Simulation summary

1. orthorhombic IrNi (Pmmn): DFT (r2SCAN) resistivity ρ at 300 K 12 μΩ cm
2. rhombohedral Sn$_{2}$Ge$_{3}$S$_{2}$Se$_{3}$ (R3m), at 0.5 GPa: DFT (r2SCAN) atomic volume 24 Å³ per atom
3. tetragonal MgBe$_{2}$ZnS$_{4}$ (P-42m), +2% biaxial strain in the (001) plane, other dimensions held: evGW0@r²SCAN theoretical smallest direct gap 5.002 eV
4. 4H-ZnS, +2% uniaxial strain along [11-20], other dimensions held: DFT (r2SCAN) E$_{strain}$ 3.074 meV atom⁻¹, applied uniaxial stress (σ > 0 for tension) 2.474 GPa
5. NbMoNiAl (F-43m): PBEsol+SOC DOS near E$_{F}$ (about ±0.2 eV) 0.642 states/eV per atom
6. BaSrAlGa3O8 (P3): DFT (r2SCAN) mass per unit volume 4.884 g cm⁻³, mean NN distance 1.936 Å, lattice parameter a 5.353 Å, unit-cell parameter c 8.069 Å, avg. distance from Al to its 4 NNs 1.762 Å, avg. distance from Ga to its 4 NNs 1.838 Å
7. ZrZnGa2 (P4/mmm): PET-OMat-S (machine-learned potential) lowest zone-centre optic mode frequency (negative when imaginary) 117.6 1/cm
8. rhombohedral FeAuF$_{6}$ (R-3): hybrid DFT (HSE06) theoretical E$_{gap}$ 2.6 eV